Calculated properties

Formula; Case; Theory; Remark; Result
near-interface In vacancy at Al₂O₃ on cation-terminated In₀.₅Ga₀.₅As(001); 9.3 Å into the In0.5Ga0.5As from interface 2, the lower cation-terminated (001) face of In0.5Ga0.5As against Al2O3, at a site bonded to 4 As; r2SCAN meta-GGA; "one site in one model; the defect moves or rebonds away from this site; the same calculation in HSE06 missed its lab check"; +1/-2 trap level above the In₀.₅Ga₀.₅As valence band edge 0.17 eV
single arsenic vacancy near the interface of fully strained In₀.₅Al₀.₅As on (001)-oriented In₀.₅Ga₀.₅As; 8.1 Å deep in In₀.₅Al₀.₅As from interface 2, site coordinated by 2 Al and 2 In; HSE06 hybrid DFT; "one site in one model; one charge is only metastable; the defect moves or rebonds away from this site; not converged with the cell's size; this method missed its lab check"; "-1/-3 trap level above the In₀.₅Ga₀.₅As valence band edge 1.20 eV; CTL (-1/-3) depth below the In₀.₅Ga₀.₅As CBM -0.69 eV; -1/-3 trap level above the In₀.₅Al₀.₅As valence band edge 1.43 eV; CTL (-1/-3) depth below the In₀.₅Al₀.₅As CBM -0.09 eV"